Calculations on W substituting for V (site 2 of 4) in V3S5 in P-1 (1 in 12) with PBEsol yield a substitution energy of 0.98 eV.
With PET-MAD-S 1.6 (machine-learned potential), we obtain for a Cd dopant on a Ga site (site 2 of 3) in Ca2Ir3ZnGa4 in P-4m2 (substitution level 1/16) a substitution energy of 1.45 eV.
Calculations on a P dopant on a Se site in MgCdSe2 in P-4m2 (substitution level 1/16) with WC (remark: doubtful: it includes the strain energy of another functional's geometry) yield a substitution energy of 2.62 eV.
With SevenNet-0 (machine-learned potential), we obtain for a Cl dopant on an O site (site 2 of 2) in K3YB2O6 in Pnnm (substitution level 1/24) a substitution energy of 2.40 eV.
With PBEsol, we obtain for Hf substituting for Zr in Zr2PdAl3 in R-3m (1 in 8) a substitution energy of 0.20 eV.
With optPBE-vdW, we obtain for P substituting for As in BaNbNiAs2 in I-4m2 (1 in 10) (remark: doubtful: it includes the strain energy of another functional's geometry) a substitution energy of -0.42 eV.
Calculations on an Al dopant on a Ge site (site 3 of 3) in Ca2NbPt3Ge4 in C222 (substitution level 1/12) with PET-OMat-S (machine-learned potential) yield a substitution energy of 0.54 eV.
Calculations on an Ag dopant on a Ti site in ilmenite-type ZnTiO3 in R-3 (substitution level 1/8) with vdW-DF-cx (remark: doubtful: it includes the strain energy of another functional's geometry) yield a substitution energy of 11.32 eV.
With r²SCAN+SOC, we obtain for a Bi dopant on a Cd site in CdHg2Zn2S5 in R3m (substitution level 1/4) (remark: doubtful) a substitution energy of 2.57 eV.
Calculations on a Ni dopant on an Au site (7-fold site) in YScAu2Ge2 in P3m1 (substitution level 1/8) with MACE-MPA-0 (machine-learned potential) yield a substitution energy of -0.10 eV.
Calculations on As substituting for Se in Zn4SeTe3 in P-43m (1 in 4) with rVV10 (remark: doubtful: it includes the strain energy of another functional's geometry) yield a substitution energy of 1.41 eV.
Calculations on a Mn dopant on a Fe site in NbFeRh6 in P4/mmm (substitution level 1/4) with r2SCAN yield a substitution energy of -0.50 eV.
Calculations on a Ca dopant on a Co site in delafossite PdCoO2 (substitution level 1/7) with HSE06 yield a substitution energy of -0.66 eV.
With MACE-MPA-0 (machine-learned potential), we obtain for Sc substituting for Mg in chalcopyrite MgSiP2 in I-42d (1 in 16) a substitution energy of -0.43 eV.
Calculations on a Si dopant on an Al site (site 6 of 6) in CoCu3Al6 in P3m1 (substitution level 1/18) with SevenNet-0 (machine-learned potential) yield a substitution energy of 0.50 eV.
Calculations on a Sn dopant on an In site (site 1 of 3) in In5GaSb6 in Pmm2 (substitution level 1/20) with HSE06 (remark: doubtful: it includes the strain energy of another functional's geometry) yield a substitution energy of 0.88 eV.